DFT results

At the rVV10 level, HfVS2Te2 [P2/m] shows a DOS within ~0.4 eV of EF of 0.633 states/eV per atom, a spin polarization near EF of 62.47 % and a largest local magnetic moment (spin contribution) of 1.316 Bohr magnetons.
At the HSE06 level, a neutral Pd vacancy in Ca2Pd3Ga [R-3m] (24-atom cell) shows a DOS within ~0.4 eV of EF of 0.342 states/eV per atom.
According to r2SCAN+SOC, the Mg(As)^0 defect in MgRh6SiAs3 [#187] (33-atom supercell) has a DOS within ~0.4 eV of EF of 0.426 states/eV per atom.
At the r2SCAN+D3(BJ) level, the Vac(Pt)^0 defect in Sc4PtAu3 [#47] (32-atom supercell) shows a DOS within ~0.4 eV of EF of 0.670 states/eV per atom.
According to PBEsol, the Cd(Ga) defect in MoMnGaC [#164] (1/8 substitution) has a DOS within ~0.4 eV of EF of 0.514 states/eV per atom, a spin polarization near EF of -17.74 %, a total magnetic moment per cell of 17.57 Bohr magnetons and a largest local magnetic moment (spin contribution) of 2.156 Bohr magnetons.
At the vdW-DF-C09 level, a neutral Y-on-Al antisite (5-fold site) in YAl6 [P4/nbm] (28-atom cell) shows a DOS within ~0.4 eV of EF of 0.393 states/eV per atom.
At the r²SCAN level, Si substituting for Pd (site 1 of 2) in D022 NbPd3 [I4/mmm] (16.7% Si) shows a DOS within ~0.4 eV of EF of 0.607 states/eV per atom.
According to mBEEF, Ca2Pt2In3Sn [#8] has a DOS within ~0.4 eV of EF of 0.346 states/eV per atom.
According to vdW-DF3-opt1, the Ga(Pt) defect in Ru3Pt2 [#139] (1/10 substitution) has a DOS within ~0.4 eV of EF of 1.071 states/eV per atom.
According to rev-vdW-DF2, the Vac(Se)^0 defect in Bi4SeS2 [#166] (28-atom supercell) has a DOS within ~0.4 eV of EF of 0.305 states/eV per atom.
At the HISS level, the Cd(Si) defect in CsCl-type ruthenium monosilicide (1/16 substitution) shows a DOS within ~0.4 eV of EF of 0.123 states/eV per atom.
At the LDA level, the Vac(F)^0 defect in a sheet of Ti2CF2 (45-atom supercell) shows a DOS within ~0.4 eV of EF of 0.368 states/eV per atom.
At the HSE06 level, Ti3Cu3O [#227] shows a DOS within ~0.4 eV of EF of 0.608 states/eV per atom.
At the OFR2 level, the Ta(Zr) defect in 1T-zirconium(IV) telluride (1/9 substitution) shows a DOS within ~0.4 eV of EF of 0.359 states/eV per atom.
At the r²SCAN level, the Vac(Al)^0 defect in Sc3Zn9Al2 [#12] (28-atom supercell) shows a DOS within ~0.4 eV of EF of 0.462 states/eV per atom.
At the HISS level, the Ga(Ge) defect in GeSi6C [#160] (1/4 substitution) shows a DOS within ~0.4 eV of EF of 0.099 states/eV per atom.
At the r2SCAN+SOC level, the Ca(i)^0 defect in CaTi2Ir3 [#123] (54-atom supercell) (remark: doubtful) shows a DOS within ~0.4 eV of EF of 0.481 states/eV per atom.
According to PBEsol, the Zr(Mg)^0 defect (site 1 of 2) in Mg4ZrNb3N8 [#166] (32-atom supercell) has a DOS within ~0.4 eV of EF of 0.317 states/eV per atom.
At the optB88-vdW level, Ba2VS4 [P21/m] shows a DOS within ~0.4 eV of EF of 0.395 states/eV per atom, a spin polarization near EF of 95.88 % and a largest local magnetic moment (spin contribution) of 0.966 Bohr magnetons.
According to HSE06, a neutral Cu vacancy (site 3 of 4) in Pt2NiCu9 [Cmmm] (24-atom cell) has a DOS within ~0.4 eV of EF of 0.287 states/eV per atom.
According to r²SCAN, a neutral Ir-on-Mg antisite (next to 3 Ir and 5 Rh) in Mg4IrRh3 [R-3m] (32-atom cell) has a DOS within ~0.4 eV of EF of 0.633 states/eV per atom.
According to r2SCAN+SOC, the Mg(Y)^0 defect in Mg2YSnN [#123] (30-atom supercell) has a DOS within ~0.4 eV of EF of 0.124 states/eV per atom.
According to HSE06, the W(Co) defect in D019 MoCo3 (1/18 substitution) has a DOS within ~0.4 eV of EF of 0.530 states/eV per atom, a spin polarization near EF of 6.85 %, a total magnetic moment per cell of 29.66 Bohr magnetons and a largest local magnetic moment (spin contribution) of 1.936 Bohr magnetons.
At the BLYP level, a neutral Mg vacancy (next to 1 In and 11 Mg) in Mg8In [I4/mmm] (27-atom cell) shows a DOS within ~0.4 eV of EF of 0.438 states/eV per atom.